Relaxed structures from a DFT study of Zr on Al's site next to interstitial H in AlN (P63mc)

They can include metastable forms, forms that only their symmetry keeps from distorting, and reference structures, such as a clean host or a free molecule. Many lattices were held, and may come from another functional. Learned potentials proposed many of the starting structures, and made any amorphous part.

A supercell with the defect (79 Al, 1 H, 80 N and 1 Zr atoms), relaxed in r2SCAN:
161
Lattice="-12.4285 0 0 6.2142 -5.3817 9.9579 -1.5536 13.4542 0" pbc="T T T"
Al -12.424 1.79 0.006
Al -9.317 1.79 -0.001
Al -6.219 1.799 0.013
Al -3.105 1.803 0.006
Al -7.769 4.488 0.002
Al -4.666 4.489 0.005
Al -12.43 7.175 0.018
Al -4.663 9.863 0.007
Al -12.422 12.557 0.007
Al -9.327 12.558 0.013
Al -3.101 12.56 0.005
N -10.867 -0.904 1.907
N -7.767 -0.899 1.907
N -4.661 -0.894 1.899
N -1.558 -0.891 1.901
N -9.317 1.782 1.897
N -6.22 1.797 1.908
N -3.112 1.793 1.902
N 0.003 1.785 1.904
N -10.872 4.446 1.865
N -7.773 4.49 1.903
N -4.668 4.487 1.904
N -1.557 4.465 1.89
N -9.308 7.185 1.863
N -6.224 7.179 1.896
N -3.129 7.181 1.885
N -10.856 9.876 1.865
N -7.749 9.875 1.879
N -4.663 9.867 1.901
N -1.582 9.884 1.867
N -0.003 7.174 1.966
Al -10.824 6.235 2.405
Al -0.008 9.036 2.407
Al -10.87 0.889 2.493
Al -7.766 0.89 2.498
Al -4.665 0.896 2.49
Al -1.559 0.899 2.489
Al -9.314 3.571 2.486
Al -6.223 3.59 2.497
Al -3.12 3.58 2.49
Al 0 3.578 2.482
Al -7.777 6.287 2.506
Al -4.681 6.28 2.49
Al -1.606 6.25 2.456
Al -9.299 8.981 2.46
Al -6.214 8.971 2.49
Al -3.113 8.973 2.483
Al -10.866 11.652 2.512
Al -7.763 11.66 2.49
Al -4.663 11.663 2.487
Al -1.56 11.672 2.485
N -10.732 6.133 4.269
N -1.712 6.19 4.342
N -9.24 9.017 4.323
N -0.049 9.172 4.271
N -9.305 -1.81 4.41
N -6.2 -1.782 4.391
N -3.107 -1.789 4.39
N -0.02 -1.751 4.384
N -7.761 0.884 4.395
N -4.668 0.894 4.391
N -1.563 0.907 4.389
N 1.558 0.89 4.393
N -9.298 3.544 4.386
N -6.226 3.587 4.394
N -3.139 3.56 4.389
N -0.007 3.581 4.386
N -7.789 6.296 4.404
N -4.706 6.276 4.387
N -6.198 8.974 4.388
N -3.109 8.968 4.387
Zr 0.067 7.217 4.888
Al -7.762 -0.908 4.985
Al -4.659 -0.893 4.982
Al -1.565 -0.878 4.978
Al 1.566 -0.91 4.979
Al -9.309 1.767 4.984
Al -6.219 1.793 4.981
Al -3.123 1.782 4.981
Al -0.001 1.782 4.975
Al -1.593 4.436 4.975
Al 1.585 4.412 4.968
Al -7.776 4.498 4.98
Al -4.678 4.483 4.978
Al -9.363 7.242 5.012
Al -6.242 7.183 4.982
Al -3.171 7.168 4.977
Al 1.595 9.804 5.014
Al -7.74 9.882 4.97
Al -4.661 9.871 4.979
Al -1.595 9.933 4.971
H 1.569 8.082 5.575
N -6.209 -3.588 6.876
N -3.102 -3.589 6.878
N 0.006 -3.587 6.872
N 3.116 -3.549 6.934
N -7.761 -0.888 6.889
N -4.658 -0.898 6.885
N -1.553 -0.896 6.876
N 1.551 -0.892 6.881
N -6.213 1.793 6.885
N -3.112 1.786 6.882
N -0.001 1.796 6.872
N 3.108 1.789 6.886
N -7.765 4.481 6.886
N -4.665 4.484 6.881
N -1.561 4.477 6.873
N 1.554 4.49 6.866
N -9.287 7.165 6.932
N -6.21 7.18 6.881
N -3.115 7.174 6.874
N -0.03 7.16 6.995
Al -6.214 -1.798 7.466
Al -3.102 -1.796 7.465
Al 0.001 -1.789 7.471
Al 3.109 -1.77 7.482
Al -7.763 0.9 7.477
Al -4.665 0.893 7.474
Al -1.552 0.896 7.463
Al 1.549 0.898 7.467
Al -6.215 3.583 7.472
Al -3.114 3.581 7.462
Al 0 3.589 7.462
Al 3.108 3.586 7.464
Al -7.749 6.275 7.48
Al -4.668 6.281 7.467
Al -1.592 6.258 7.501
Al 1.58 6.276 7.507
Al -6.212 8.97 7.47
Al -3.104 8.968 7.469
Al 0.012 8.997 7.51
Al 3.113 8.974 7.489
N -4.657 -4.485 9.371
N -1.549 -4.487 9.368
N 1.55 -4.474 9.394
N 4.663 -4.48 9.385
N -6.217 -1.801 9.362
N -3.099 -1.799 9.361
N -0.002 -1.793 9.371
N 3.102 -1.78 9.381
N -4.666 0.894 9.383
N -1.55 0.895 9.357
N 1.547 0.898 9.365
N 4.663 0.901 9.386
N -6.215 3.584 9.382
N -3.102 3.589 9.354
N 0.002 3.589 9.359
N 3.1 3.589 9.358
N -7.758 6.282 9.376
N -4.659 6.284 9.361
N -1.568 6.275 9.385
N 1.558 6.275 9.391
Al -4.659 -0.917 9.936
Al -3.097 1.797 9.937
Al 3.095 1.798 9.949
Al -4.65 4.493 9.939
Al 4.648 4.492 9.94
Al 4.661 -0.904 9.954
Al -0.005 1.796 9.956
Al -1.549 4.483 9.954
Al -0.005 7.176 9.957
